- Hg2MgSe3 (Imm2), (132) surface: r2SCAN surface energy per unit area 0.30 J m⁻²
- Ru2CaSr3O9 (P21/c), (21-1) surface: r2SCAN surface energy per unit area 1.20 J m⁻²
- Lu2Ru2O7 (Fd-3m), (111) surface: r2SCAN (remark: may be polar) surface energy per unit area 1.35 J m⁻²
- UCd3O6 (P21/c), (10-2) surface: r2SCAN surface energy per unit area 0.96 J m⁻²
- K2Sb4S7 (C2/c), (11-2) surface: r2SCAN+rVV10 surface energy per unit area 0.33 J m⁻²
- SnPd2 (Pnma), (101) surface: r2SCAN surface energy per unit area 1.15 J m⁻²
- HgCu2SiTe3Se (Cm), (110) surface: r2SCAN surface energy per unit area 0.35 J m⁻²
- GaBi25O39 (P1), (01-1) surface: r2SCAN surface energy per unit area 0.57 J m⁻²
- Pd5MnS (P4/mmm), (001) surface: r2SCAN surface energy per unit area 0.83 J m⁻²
- Al12Sc11TlN24 (Pm), (13-1) surface: r2SCAN surface energy per unit area 1.70 J m⁻²
- Zr5Tm (P-62m), (0001) surface: r2SCAN surface energy per unit area 1.67 J m⁻²
- Ti3Ge2 (P4/mbm), (100) surface: r2SCAN surface energy per unit area 1.92 J m⁻²
- SrAg5 (P6/mmm), (21-30) surface: r2SCAN surface energy per unit area 0.86 J m⁻²
- Sn3SrCs4Se9 (R3), (3-1-21) surface: r2SCAN+rVV10 (remark: perhaps lowered by a distortion) surface energy per unit area 0.44 J m⁻²
- NaTa3N5 (Cmcm), (043) surface: r2SCAN surface energy per unit area 1.17 J m⁻²
- Sn2ZnO5 (Cmcm), (110) surface: r2SCAN surface energy per unit area 0.90 J m⁻²
- ScBaCl5 (C2/c), (131) surface, alternative termination: r2SCAN (remark: perhaps lowered by a distortion) surface energy per unit area 0.13 J m⁻²
- Th2Al3Si (P6/mmm), (11-20) surface: r2SCAN surface energy per unit area 1.27 J m⁻²
- D019 Co3W, (20-21) surface: r2SCAN surface energy per unit area 2.99 J m⁻²
- Cu3TaSe2S2 (Cmm2), (110) surface: r2SCAN surface energy per unit area 0.47 J m⁻²
- Pb2Cs2Te3 (I213), (413) surface: r2SCAN+rVV10 (remark: may be polar) surface energy per unit area 0.24 J m⁻²
- Ca2SiB2O7 (P-421m), (201) surface: r2SCAN surface energy per unit area 0.88 J m⁻²
- ErTl7 (Fm-3m), (100) surface: r2SCAN+rVV10 surface energy per unit area 0.67 J m⁻²
- ZrCuGe (Pnma), (101) surface: PBEsol surface energy per unit area 1.92 J m⁻²
- β-Ta (P42/mnm), (211) surface: r2SCAN surface energy per unit area 2.89 J m⁻² [experiment: Ta (bcc, Im-3m): mean surface energy 2.9 J/m² (value for 0 K)]
- Fe7Sc(PO4)8 (P1), (001) surface: r2SCAN+U surface energy per unit area 0.61 J m⁻²
- AlPt2Mg4Si (P-6m2), (0001) surface: r2SCAN surface energy per unit area 0.90 J m⁻²
- monoclinic BiSrO3, (010) surface: r2SCAN surface energy per unit area 0.71 J m⁻²
- MnFePd6 (P4/mmm), (100) surface: r2SCAN surface energy per unit area 1.77 J m⁻²
- In2Sn5Bi2 (C2/m), (31-2) surface: r2SCAN+rVV10 (remark: perhaps lowered by a distortion) surface energy per unit area 0.35 J m⁻²
- ULiF5 (I41/a), (211) surface: r2SCAN+rVV10 surface energy per unit area 0.70 J m⁻²
- Zn6Mg5 (P3m1), (10-10) surface: r2SCAN surface energy per unit area 0.87 J m⁻²